{"formula": "PrHg", "sg": "Pm-3m", "xc": "r²SCAN", "C11 [GPa]": 78.4, "C12 [GPa]": 51.9, "C44 [GPa]": 22.9}
{"formula": "HfTa5B4", "sg": "P4/m", "xc": "r²SCAN", "reflection dip wavelength λ_dip [nm]": 730, "R_min at the reflectivity dip [%]": 46}
{"formula": "AgMn5Br12", "sg": "C2/m", "xc": "r²SCAN+U+rVV10", "net magnetization [μB/atom]": 0.00}
{"formula": "Ba4MnPa3O12", "sg": "Im-3m", "xc": "r²SCAN", "volume-specific absorption cross-section σ_abs/V of a small sphere in H₂O (400–700 nm) [μm²/μm³]": 0.88, "volume-specific absorption cross-section σ_abs/V of a small sphere in H₂O (700–1350 nm) [μm²/μm³]": 0.25}
{"formula": "MnPt9Ga2", "sg": "P4/mmm", "xc": "r²SCAN", "Mn-site μ_spin magnitude (incl. SOC) [μ_B]": 4.07, "net spin magnetic moment including spin–orbit interaction [μB per formula unit]": 4.52}
{"formula": "Pd8Cu2Sn", "sg": "C2/m", "xc": "r²SCAN", "reflectance at 450 nm [%]": 57, "reflectance at 550 nm [%]": 61, "reflectance at 633 nm [%]": 64, "reflectance at 650 nm [%]": 64}
{"formula": "BaCa4Zn", "sg": "P4/mmm", "xc": "r²SCAN", "reflectance at 450 nm [%]": 52, "reflectance at 550 nm [%]": 63, "reflectance at 633 nm [%]": 68, "reflectance at 650 nm [%]": 69}
{"formula": "Rb3(CO3)F", "sg": "R-3c", "xc": "HSE", "calculated minimum direct band gap [eV]": 5.39, "calculated E_g^SOC [eV]": 5.40}